Computed values

| formula | system | functional | remark | E_seg^FS (substitutional site in bulk Ru → most stable site on either fracture surface, negative = bound) [eV] |
|---|---|---|---|---|
| F at the Σ7 (0001) twist boundary in hexagonal close-packed Ru | 1.33 nm² per solute atom | r2SCAN | not checked against measurements | -5.04 |